Q: What does HISS give for Ru_i in m-HfO2 (total magnetic moment 1 μB for q = +1 and 0 μB for q = 0)?
A: The mass-weighted displacement ΔQ between charge states +1 and 0 is 2.47 amu^½ Å and the peak atomic displacement for the +1/0 charge-state pair is 0.14 Å.